Formula & Space group & Case & Functional & Result \\
\hline
Hf3Zn3O & Fd-3m, #227 & (100) surface & r²SCAN+rVV10 & surface energy 2.0 J m-2 \\
Ag2Ta4O11 & R-3c, #167 & - & DFT (r2SCAN) & total magnetic moment per atom 0.0 μB per atom \\